First-principles data

With TM, we obtain for MoGe in Pm-3m (on the lattice of MoSi) a density of states within about 0.2 eV of the Fermi level of 1.152 states/eV per atom.

Calculations on Sc₃As₂S in Immm (-1% biaxial strain in the (100) plane) with DFT-HSE06 (remark: doubtful: the average over energy may be far from the value at the Fermi level itself, and can even change the other way) yield a density of states within about 0.2 eV of the Fermi level of 0.224 states/eV per atom.

With DFT (LDA), we obtain for LaY₂Sn in P4mm a density of states within about 0.2 eV of the Fermi level of 1.094 states/eV per atom and a mean Fermi velocity of 2.864 10⁵ m/s.

With DFT-HSE06, we obtain for Ba₂CaNbO₆ in C2/m (-1.5% uniaxial strain along [100]) a density of states within about 0.2 eV of the Fermi level of 0.682 states/eV per atom, an energy relative to the unstrained cell of 0.770 meV/atom and a uniaxial stress, positive in tension of -1.710 GPa.

With BLYP, we obtain for MgPt₂In in Pmm2 a density of states within about 0.2 eV of the Fermi level of 0.297 states/eV per atom and a mean Fermi velocity of 9.757 10⁵ m/s.

With DFT-HSE06, we obtain for SrCaCu₂ in Fm-3m a density of states within about 0.2 eV of the Fermi level of 0.732 states/eV per atom, a mean Fermi velocity of 5.943 10⁵ m/s, a shear modulus (Hill average) of 14.77 GPa, a Young's modulus (Hill average) of 37.96 GPa, an elastic constant C11 of 52.98 GPa and an elastic constant C12 of 17.56 GPa.

With vdW-DF3-opt1, we obtain for RhGeO4 in Cmmm a density of states within about 0.2 eV of the Fermi level of 0.484 states/eV per atom.

Calculations on ZrMoS₄ in Cm with HSE06+D3(BJ) yield a density of states within about 0.2 eV of the Fermi level of 0.168 states/eV per atom, a shear modulus (Hill average) of 33.94 GPa, a Young's modulus (Hill average) of 85.05 GPa and a Poisson's ratio (Hill average) of 0.253.

With DFT (LDA), we obtain for TiAl₅ in C2/m a density of states within about 0.2 eV of the Fermi level of 0.693 states/eV per atom.

Calculations on ZrTaSnS₆ in P3m1 with HSE12s+SOC yield a density of states within about 0.2 eV of the Fermi level of 0.242 states/eV per atom.

Calculations on FeAu₂Rh in I-4m2 (at 4 GPa) with vdW-DF2 yield a density of states within about 0.2 eV of the Fermi level of 0.638 states/eV per atom, a mean Fermi velocity of 3.788 10⁵ m/s, a spin polarisation near the Fermi level of -46.85 % and a largest spin moment on one atom of 3.216 μB.

Calculations on TaPd in P4/nmm (-1.6% uniaxial strain along [100]) with DFT-PBEsol yield a density of states within about 0.2 eV of the Fermi level of 0.557 states/eV per atom, a mean Fermi velocity of 4.432 10⁵ m/s, an energy relative to the unstrained cell of 1.558 meV/atom and a uniaxial stress, positive in tension of -1.740 GPa.